{"compound": "Sr3CaGe2", "space_group": "Ibam", "method": "r²SCAN", "average QTAIM atomic volume of Sr [Å3]": 24.7, "average QTAIM atomic volume of Ca [Å3]": 16.0, "average QTAIM atomic volume of Ge [Å3]": 57.5}
{"compound": "NpAg3S4", "space_group": "P2/c", "method": "r²SCAN", "formation enthalpy [eV per atom]": -0.7}